Crystal & Symmetry & System & Functional & Remark & Highest Γ-point phonon frequency [cm⁻¹] \\
\hline
orthorhombic RuFeCo$_{4}$ & Pmmm & - & SevenNet-0 (machine-learned potential) & without LO-TO splitting & 325 \\
SrGaF5 & Immm & - & PET-MAD-S 1.6 (machine-learned potential) & without LO-TO splitting & 575 \\
LaAuZnBi2 & P3m1 & - & PET-OMat-S (machine-learned potential) & without LO-TO splitting & 147 \\
hexagonal Cr$_{3}$Fe & P6$_{3}$/mmc & - & PBEsol & without LO-TO splitting & 314 \\
tetragonal ZrNb$_{9}$ & P4/mmm & - & SevenNet-l3i5 (machine-learned potential) & without LO-TO splitting & 190 \\
hexagonal Li$_{6}$AsBi & P$\bar{6}$m2 & - & BEEF-vdW & without LO-TO splitting & 425 \\
monoclinic MnFe$_{2}$PtNi$_{2}$ & P2/m & - & PET-OMat-S (machine-learned potential) & without LO-TO splitting & 276 \\
tetragonal La$_{4}$TiTeSe$_{2}$ & I4/mmm & - & SevenNet-0 (machine-learned potential) & without LO-TO splitting & 157 \\
rhombohedral MgY$_{2}$HfO$_{6}$ & R3 & - & SevenNet-l3i5 (machine-learned potential) & without LO-TO splitting & 648 \\
rhombohedral LiAuH$_{2}$ & R$\bar{3}$m & - & SevenNet-0 (machine-learned potential) & without LO-TO splitting & 1959 \\
orthorhombic Ti$_{2}$Ni$_{3}$ & Cmcm & - & MEAM (force field) & doubtful: it relaxed to a cell whose proportions differ from the given one's by over 8%; without LO-TO splitting & 301 \\
monoclinic Y$_{3}$Mg$_{4}$Al$_{2}$ & C2/m & - & PET-OMat-S (machine-learned potential) & without LO-TO splitting & 288 \\
tetragonal YNb$_{2}$Al$_{4}$ & I4/mmm & - & PBEsol & without LO-TO splitting & 382 \\
rhombohedral La$_{3}$Au$_{3}$Sb$_{2}$AsH$_{3}$ & R3 & - & PET-MAD-S 1.6 (machine-learned potential) & without LO-TO splitting & 1195 \\
orthorhombic AgCuCoSn & Pmmm & shear strain of +4.5% between the [010] and [100] directions & PBEsol & without LO-TO splitting & 232 \\
tetragonal CrPd$_{2}$PtNi$_{4}$ & P4/mmm & - & PBEsol & not the ground state; without LO-TO splitting & 266 \\